First-principles data

With r2SCAN on HSE06 geometries, we obtain for a substitutional Tc impurity at the Ga site in zinc-blende GaP (F$\bar{4}$3m, No. 216) (charge -1, spin 1/2, about C3v symmetry, nucleus: P with 4 Ga at 2.35 to 2.37 Å, 6.02 Å from the atom with the most spin, mean of 3 alike) (remark: the isotropic part lacks core polarization) an isotropic hfcc a(³¹P) of 90.6 MHz and a ³¹P anisotropic hyperfine coupling constant b (A∥ = a + 2b) of 5.67 MHz.